r2SCAN+U predicts that MnO6PaRe (P-31c, No. 163) has a net magnetic moment of 0.33 μB per atom.